First-principles data

Experiment gives Fe3Ge (cubic L1_2 (ε1), Pm-3m) a = 3.66 Å. Within GGA-PBEsol, L12 Fe₃Ge (magnetic configuration: parallel) is found to have a lattice parameter a of 3.584 angstrom, a ρ of 8.662 g/cm³ and an average nearest-neighbor distance of 2.534 angstrom. Ni12AlAgCu2 [P-1] (-1.5% biaxial strain in the (010) plane) was studied in GGA-PBEsol, where its mean atomic volume equals 10.9 Å^3/atom. Within PBEsol+SOC, MgMnCu₂N [No. 123] is found to have a net magnetic moment μ of 0.00 μB/atom. FeIr₂Al₄ [No. 123] was studied in GGA-PBEsol, where its formation energy equals -0.65 eV per atom. Within GGA-PBEsol, BaVS3 [Pm-3m] (at 6 GPa) (remark: doubtful) is found to have a maximum atom-resolved spin moment of 0.272 μ_B. As measured, unstrained ZnTe (zincblende, F-43m) has a hole mass of 0.68 m_e (300 K). Within rMGGAC, wurtzite ZnTe (uniaxial strain ε = +2% along [11-20]) is found to have a directional harmonic mean hole mass ⟨1/m_h*⟩⁻¹ of 0.374 m_e. Ta3VS6Se2 [P3m1] was studied in LDA (remark: doubtful: it includes the strain energy of another functional's geometry), where its formation energy equals -1.04 eV per atom. Within DD-r²SCANH, ZrGeSi₂O₈ [No. 6] is found to have a calculated energy gap of 4.14 eV. Within r²SCAN, In₆GaAs₆Sb [No. 160] (+1.2% isotropic strain within the (0001) plane) is found to have an out-of-plane strain normal to (0001) of -0.672 %. BaSrCuP2 [Cmc21] (+2% biaxial strain in the (001) plane) was studied in r²SCAN, where its lattice parameter a equals 4.223 angstrom, its b equals 17.99 angstrom, its c lattice constant equals 7.269 angstrom, its ρ equals 4.215 g/cm³, its average nearest-neighbor distance equals 2.650 angstrom and its minimum distance from Sr to its nearest neighbors equals 3.088 angstrom. Mn2Ru3Zn [P-3m1] was studied in PET-OMat-S (machine-learned potential), where its elastic constant C44 equals 75.70 GPa, its Poisson's ratio from the Hill-averaged bulk and shear moduli equals 0.306, its longitudinal sound speed in the polycrystalline material equals 5.598 km/s, its shear sound speed (polycrystalline) equals 2.960 km/s and its θ_D from elastic constants equals 415.3 K. Within r²SCAN-L, Cd₃Hg₂ZnTe₆ [No. 8] (remark: doubtful: it includes the strain energy of another functional's geometry) is found to have a formation energy of -0.39 eV per atom.